Computed values

Calculations on an In atom (bonded to 5 O at 2.00 to 2.38 Å) in InGaZnO₄ in the amorphous state (quenched sample no. 3, free of defects) with HSE06 on r2SCAN geometries (remark: such values missed their lab check, which had only other elements; a learned potential made the glass) yield a ¹¹⁵In quadrupolar coupling constant C_Q of 235 MHz.
Calculations on phenylphosphonic acid adsorbed on a-Al₂O₃ with an OH site density of 7.2 sites/nm² (1.11 nm² surface unit cell) with rev-vdW-DF2//r2SCAN+rVV10 (remark: not checked against measurements; includes a surface proton's move; one patch of a glass that a learned potential made; the slab has a lower form) yield a molecular adsorption energy (negative if bound) of -2.33 eV.
With transition-state theory on ωB97M-V//PBE0-D3(BJ), we obtain for the gas-phase reaction AlI3 + HF → AlFI2 + HI (remark: not checked against measurements; the reactants first form a complex; the barrier from the reactants' complex may be much higher) a decadic logarithm of the rate per molecule (s⁻¹) at T = 200 °C with 100 Pa of the co-reactant of 6.2, a decadic logarithm of the rate per molecule (s⁻¹) at T = 300 °C with 100 Pa of the co-reactant of 5.6 and a decadic logarithm of the rate per molecule (s⁻¹) at T = 400 °C with 100 Pa of the co-reactant of 5.3.
With rev-vdW-DF2 on r2SCAN+rVV10 geometries, we obtain for single Mo atom on free-standing ML 1H-MoTe₂ with one empty Te column (remark: the same calculation in r2SCAN+rVV10 missed its lab check) a depth of the deepest binding site below the free-atom energy (positive if bound) of 5.18 eV and an energy at the most stable site relative to an adatom on the pristine sheet of -4.00 eV.